Simulation summary

| Formula | Method | Vertical offset of Mo above the highest atoms of the clean substrate [Å] | Displacement Δr of Mo from its nominal lattice site [Å] | Distance from the molybdenum atom to its nearest ruthenium neighbor [Å] | Distance from the molybdenum atom to its nearest aluminum neighbor [Å] | q_Bader(Mo) [e] | Δr_max (host atoms) [Å] |
|---|---|---|---|---|---|---|---|
| substitutional Mo at the Ru site 4.2 Å below the Al/Ru-terminated RuAl(110) surface | rev-vdW-DF2 | -4.00 | 0.23 | 2.61 | 2.66 | -0.19 | 0.27 |